Crystal, Symmetry, Case, Functional, Result
SrAu4Sn, F-43m, 197Au Mössbauer spectrum, DFT-r2SCAN, Au quadrupole splitting -2.44 mm/s; Au-site V_zz -23.0 ×10²¹ V/m²; EFG asymmetry parameter η at the Au site 0.00
Ta3Mo2Ir, P4/mmm, 193Ir Mössbauer resonance, DFT-r2SCAN, Ir quadrupole splitting -4.21 mm/s; Ir-site V_zz -27.3 ×10²¹ V/m²; EFG asymmetry parameter η at the Ir site 0.00